DFT results

Compound, Space group, System, Method, Computed band gap [eV]
Fe2Ni3Al3, Amm2, -, DFT-HSE06, 0.00
Rb2K2Mg4Bi3Sb, I4mm, -, PBEsol0, 1.67
ZrIrSi, -, "(100) film, about 13 Å thick, with Pb for the outermost Si", optB88-vdW, 0.00
Rh8Ti, -, "slab cut parallel to the (110) plane, slab thickness ca. 11 Å, Miller indices {100} in the underlying cubic lattice, Pd substitution at the outermost Rh positions", DFT-r2SCAN, 0.00
(100) Sn6Ru4Sc surface, No. 121, 10.2-Å-thick slab, DFT-HSE06, 0.00
(10-10) Al3CoTa2 surface, No. 194, 4.4-Å-thick slab, DFT-HSE06, 0.00
ordered RbCl0.8I0.2, No. 12, -, GW (G0W0 from PBE), 6.11
(100) GaNbZr surface, No. 139, 9.6-Å-thick slab, DFT-HSE06, 0.00
CoLiNa2H6, No. 164, -, HISS, 4.88
(001) TaRhO4 surface, No. 13, 7.7-Å-thick slab, GW (G0W0 from r2SCAN), 1.55
(010) Sn4Cu2Ni surface, No. 12, 10.3-Å-thick slab, DFT-r2SCAN, 0.00
(010) ordered Cs0.4Li0.6Br surface, No. 12, 8.7-Å-thick slab, DFT-HSE06, 5.33
(10-10) Ga3Ni4Mg surface, No. 166, 5.9-Å-thick slab, DFT-r2SCAN, 0.00
W6V5Ti, No. 71, -, DFT-PBEsol, 0.00
(311) ordered Ba0.5Sr0.5 surface, No. 227, 11.5-Å-thick slab, DFT-r2SCAN, 0.00
W3SeS5, No. 8, -, DFT (LDA), 0.91
Ga3In5Te4Se4, No. 8, -, HSE12s, 0.89
Te2Se, R3m, -, vdW-DF-C09, 0.31
(10-10) Ag3Pt2Sc3 surface, No. 189, 18.8-Å-thick slab, DFT-HSE06, 0.00
ZrTiPdIn, P4mm, "(110) surface, 10.6 Å film", DFT-HSE06, 0.00
Mn3Sr2As2O2, No. 139, -, PBEsol+DMFT, 0.00
(010) Cd3SeTe2 surface, No. 9, 13.5-Å-thick slab, HISS, 2.21
SrMgHfPt2, I-4m2, "(100) surface, 4.3 Å film", TM, 0.00
(11-20) Zn3BeSe4 surface, No. 160, 7.8-Å-thick slab, DFT-PBEsol, 2.22
Au3ZnPt8Ni8Sc4, No. 42, -, DFT-HSE06, 0.00
Al2ZnAu2, No. 59, -, optB88-vdW, 0.00
(010) BiSn2Au3 surface, No. 11, 8.4-Å-thick slab, DFT (LDA), 0.00
(11-20) V4N2PAs surface, No. 187, 6.0-Å-thick slab, DFT-HSE06, 0.00
Mg3HfZr2N6, C2/m, -, DFT-HSE06, 2.10
VMg2I6, No. 162, -, HSE12, 4.44
Cr3Hf3As2P, No. 174, -, DFT-HSE06, 0.00
Sc4Ga2O, I4/mmm, "(100) surface, 6.3 Å film", r2SCAN+D3(BJ)-ATM, 0.00